Calculated properties

When an ordered monolayer of the phosphonic acid C2H7O3P (R-PO(OH)2 → RPO3H* + ½ H2, R = ethyl) on bare Ir(111) (5.24 molecules per nm², 1 per cell) is calculated with rev-vdW-DF2 (remark: not checked against measurements), the φ (uncoated substrate) is 5.79 eV. We ran rev-vdW-DF2 on an ordered monolayer of the carboxylic acid C12H22O2 (R-COOH → RCOO* + ½ H2, R = undec-10-enyl) on bare Al(111) (3.63 molecules per nm², 1 per cell) (remark: not checked against measurements) and found that its φ (uncoated substrate) is 4.30 eV.